{"formula": "Ta2RhGa3", "sg": "P63/mmc", "xc": "r²SCAN", "shortest Ga–Ga distance [Å]": 2.48, "shortest Rh–Ga bond length [Å]": 2.51, "shortest Ta–Ta distance [Å]": 2.86}
{"formula": "Rb4U3PuO12", "sg": "C2/m", "xc": "r2SCAN+U", "shortest U–O bond length [Å]": 2.06, "shortest Pu–O bond length [Å]": 2.23, "shortest Rb–O bond length [Å]": 3.05}
{"formula": "HgZnNi2F8", "sg": "Cmmm", "xc": "r2SCAN+U", "shortest Ni–F bond length [Å]": 1.98, "shortest Zn–F bond length [Å]": 2.01, "shortest Hg–F bond length [Å]": 2.24}
{"formula": "Y8PtTe4S3", "sg": "R-3m", "xc": "r2SCAN+rVV10", "shortest Y–Pt bond length [Å]": 2.77, "shortest Y–S bond length [Å]": 2.78, "shortest Y–Te bond length [Å]": 3.10}
{"formula": "UICl2", "sg": "Cmcm", "xc": "r2SCAN+rVV10", "shortest U–Cl bond length [Å]": 2.90, "shortest U–I bond length [Å]": 3.27}
{"formula": "Y2AgO2", "sg": "I4/mmm", "xc": "r²SCAN", "shortest Y–O bond length [Å]": 2.23, "shortest Ag–Y bond length [Å]": 3.35}
{"formula": "Ca2SI2", "sg": "R-3m", "xc": "r2SCAN+rVV10", "shortest Ca–S bond length [Å]": 2.91, "shortest Ca–I bond length [Å]": 3.08}
{"formula": "YCoGe3", "sg": "Cmmm", "xc": "r²SCAN", "shortest Co–Ge bond length [Å]": 2.26, "shortest Y–Ge bond length [Å]": 3.05}
{"formula": "Sr2Au4ZnGa3", "sg": "P-4m2", "xc": "r²SCAN", "shortest Au–Ga bond length [Å]": 2.57, "shortest Au–Zn bond length [Å]": 2.62, "shortest Sr–Zn bond length [Å]": 3.44}
{"formula": "LiTl2SnBr5", "sg": "Cmc21", "xc": "r2SCAN+rVV10", "shortest Li–Br bond length [Å]": 2.48, "shortest Sn–Br bond length [Å]": 2.75, "shortest Tl–Br bond length [Å]": 3.21}
{"formula": "La4NSe2S", "sg": "P2/m", "xc": "r2SCAN+rVV10", "shortest La–N bond length [Å]": 2.67, "shortest La–S bond length [Å]": 2.88, "shortest La–Se bond length [Å]": 2.99}
{"formula": "ScMg", "sg": "Pmmn", "xc": "r²SCAN", "shortest Mg–Mg distance [Å]": 3.08, "shortest Sc–Mg bond length [Å]": 3.15}
{"formula": "DyErGeCl2", "sg": "P3m1", "xc": "r2SCAN+rVV10", "shortest Er–Cl bond length [Å]": 2.78, "shortest Dy–Cl bond length [Å]": 2.80, "shortest Er–Ge bond length [Å]": 2.81}
{"formula": "(H3O)TcO4", "sg": "P1", "xc": "r2SCAN+rVV10", "shortest O–H bond length [Å]": 1.01, "shortest Tc–O bond length [Å]": 1.68}
{"formula": "MoNiIr2", "sg": "Pmmn", "xc": "r²SCAN", "shortest Mo–Ir bond length [Å]": 2.63, "shortest Ni–Ir bond length [Å]": 2.63}
{"formula": "Na2OsCl6", "sg": "R-3", "xc": "r2SCAN+rVV10", "shortest Os–Cl bond length [Å]": 2.34, "shortest Na–Cl bond length [Å]": 2.76}
{"formula": "C3H4EuN4O3", "sg": "P21/c", "xc": "r2SCAN+rVV10", "shortest N–H bond length [Å]": 1.01, "shortest C–N bond length [Å]": 1.19, "shortest C–O bond length [Å]": 1.21, "shortest Eu–O bond length [Å]": 2.53}
{"formula": "BaPtAl3", "sg": "I4mm", "xc": "r²SCAN", "shortest Pt–Al bond length [Å]": 2.57, "shortest Ba–Al bond length [Å]": 3.37}
{"formula": "CdThI6", "sg": "P-31m", "xc": "r2SCAN+rVV10", "shortest Cd–I bond length [Å]": 3.01, "shortest Th–I bond length [Å]": 3.07}
{"formula": "Ba4MgIn2", "sg": "R-3m", "xc": "r²SCAN", "shortest Ba–In bond length [Å]": 3.64, "shortest Ba–Mg bond length [Å]": 3.72}
{"formula": "ThIr2", "sg": "Fd-3m", "xc": "r²SCAN", "shortest Ir–Ir distance [Å]": 2.71, "shortest Th–Ir bond length [Å]": 3.18}
{"formula": "YCrNpO6", "sg": "P-31c", "xc": "r2SCAN+U", "shortest Cr–O bond length [Å]": 1.99, "shortest Np–O bond length [Å]": 2.07, "shortest Y–O bond length [Å]": 2.30}
{"formula": "Mn2HfTaO8", "sg": "Cmmm", "xc": "r2SCAN+U", "shortest Mn–O bond length [Å]": 1.94, "shortest Ta–O bond length [Å]": 1.97, "shortest Hf–O bond length [Å]": 2.06}
{"formula": "Pd2PtAg2", "sg": "R-3m", "xc": "r²SCAN", "shortest Pd–Pt bond length [Å]": 2.79, "shortest Ag–Ag distance [Å]": 2.80}